compound; symmetry; system; functional; remark; result
Y4RuCu2Zn; R-3m; Cd substituting for Cu, 1 in 8; GGA-PBEsol; -; electronic DOS in a window of about ±0.4 eV centered on the Fermi energy 0.676 states/eV per atom
LaMg2; P63/mmc; Mg-site Cd (site 1 of 2), 1 in every 24 substituted; r²SCAN; -; electronic DOS in a window of about ±0.4 eV centered on the Fermi energy 0.959 states/eV per atom
Pt3Ni5; Cmmm; -; r²SCAN; -; "electronic DOS in a window of about ±0.4 eV centered on the Fermi energy 1.100 states/eV per atom; spin polarization around the Fermi energy -66.66 %; largest atomic spin magnetic moment 0.931 μB"
RhCaGe2; C2/m; -; r²SCAN+D3(BJ)-ATM+SOC; -; electronic DOS in a window of about ±0.4 eV centered on the Fermi energy 0.472 states/eV per atom
AlInLa; Pnma; In-site Tl, 25% Tl doping; LDA; -; electronic DOS in a window of about ±0.4 eV centered on the Fermi energy 0.695 states/eV per atom
Cu2BeGeSe4; I-42m; Se-site Sb, 1 in every 16 substituted; LDA; -; electronic DOS in a window of about ±0.4 eV centered on the Fermi energy 0.227 states/eV per atom
Sn5Ag; Fmmm; neutral antisite Ag on the Sn sublattice (site 2 of 3), supercell size: 24 atoms; GGA-PBEsol; -; electronic DOS in a window of about ±0.4 eV centered on the Fermi energy 0.463 states/eV per atom
MgFe2Pd9; P4/mmm; Cr substituting for Fe, 1 in 8; r²SCAN; -; "electronic DOS in a window of about ±0.4 eV centered on the Fermi energy 0.722 states/eV per atom; spin polarization around the Fermi energy -20.96 %; net spin magnetization integrated over the cell 35.95 μB; largest atomic spin magnetic moment 3.473 μB"
Ru7Ba2O18; P-1; -; TM; doubtful; "electronic DOS in a window of about ±0.4 eV centered on the Fermi energy 0.553 states/eV per atom; spin polarization around the Fermi energy -8.08 %; largest atomic spin magnetic moment 1.177 μB"
Ga3Zn4PdLa2; P-4m2; -; r²SCAN; -; electronic DOS in a window of about ±0.4 eV centered on the Fermi energy 0.411 states/eV per atom
B11 AuTi; -; Ti-site Re, 1 in every 16 substituted; GGA-PBEsol; -; electronic DOS in a window of about ±0.4 eV centered on the Fermi energy 0.634 states/eV per atom
rocksalt indium(III) nitride; Fm-3m; In-site Pd, 25% Pd doping; GGA-PBEsol; -; electronic DOS in a window of about ±0.4 eV centered on the Fermi energy 0.308 states/eV per atom
Pt2B; Fddd; neutral H interstitial, 24-atom cell; LAK; -; electronic DOS in a window of about ±0.4 eV centered on the Fermi energy 0.253 states/eV per atom
ε-Fe2N-type tungsten semicarbide; -; W-site Mg, 1 in every 18 substituted; r²SCAN+D3(BJ)-ATM; -; electronic DOS in a window of about ±0.4 eV centered on the Fermi energy 0.454 states/eV per atom
Ni12Sc2P7; P-6; neutral missing P atom (3-fold site), supercell size: 42 atoms; r²SCAN; -; electronic DOS in a window of about ±0.4 eV centered on the Fermi energy 0.539 states/eV per atom
Bi5Ba8Te; I-4; Bi-site Mn (site 2 of 2), 1 in every 10 substituted; r²SCAN+rVV10; -; "electronic DOS in a window of about ±0.4 eV centered on the Fermi energy 0.218 states/eV per atom; spin polarization around the Fermi energy -25.87 %; net spin magnetization integrated over the cell 5.964 μB; largest atomic spin magnetic moment 5.225 μB"